Calculated properties

HSE06 hybrid DFT gives a C–Si defect pair (CO–SiHf) in m-hafnium oxide (O site surrounded by 4 Hf atoms averaging 2.20 Å away, m<sub>tot</sub>(q = 0) = 0 μB, m<sub>tot</sub>(q = -1) = 1 μB) (remark: it has rearranged away from the named sites; one charge is never the lowest (negative U); a lower electronic state was found; one vibration describes it poorly; the host also self-traps holes; such values missed their lab check) a PL FWHM (0 K, hole capture, initial charge -1) of 0.47 eV.
HISS predicts that substitutional Sn on the Zr site (SnZr) in m-zirconia (M<sub>tot</sub> = 0 μ_B at q = 0, M<sub>tot</sub> = 1 μ_B at q = -1) (remark: one charge is never the lowest (negative U); the host also self-traps holes; such values missed their lab check) has a PL FWHM (0 K, hole capture, initial charge -1) of 0.66 eV.
HISS predicts that substitutional Al on the C site (AlC) in 4H-silicon carbide (quasi-cubic C site, spin moment 2 μB in charge state +3 and 1 μB in charge state +2) (remark: the spin is unsure; the same atoms are lower as another defect; such values missed their lab check) has an emission linewidth at 0 K for electron capture by the +3 charge state of 0.40 eV.
r2SCAN meta-GGA gives a C–vacancy defect pair (CN–VAl) in AlN (aluminum nitride) (M<sub>tot</sub> = 0 μ_B at q = 0, M<sub>tot</sub> = 1 μ_B at q = -1, metastable state at q = 0) (remark: one charge is never the lowest (negative U); the same atoms are lower as another defect; a lower electronic state was found; such values missed their lab check) an emission linewidth at 0 K for electron capture by the 0 charge state of 0.41 eV.
DD-r2SCAN gives a Hf–vacancy defect pair (HfIn–VO) in bixbyite indium oxide (In site surrounded by 6 O atoms averaging 2.19 Å away, m<sub>tot</sub>(q = +2) = 1 μB, m<sub>tot</sub>(q = +1) = 0 μB) (remark: the pair isn't bound at some charges; the host also self-traps holes; such values missed their lab check) a PL FWHM (0 K, hole capture, initial charge +1) of 0.42 eV.
DD-r2SCAN predicts that Te on O's site in α-Al2O3 (R-3c) (net spin 1 μB at charge -1 and 0 μB at charge -2) (remark: one charge is never the lowest (negative U); such values missed their lab check) has a PL FWHM (0 K, hole capture, initial charge -2) of 0.89 eV.
HSE06 hybrid DFT predicts that a S–O defect pair (S<sub>Si</sub>–O<sub>i</sub>) in Si (silicon) (M<sub>tot</sub> = 0 μ_B at q = +2, M<sub>tot</sub> = 1 μ_B at q = +1) (remark: such values missed their lab check) has an emission linewidth at 0 K for electron capture by the +2 charge state of 0.04 eV and a PL FWHM (0 K, hole capture, initial charge +1) of 0.13 eV.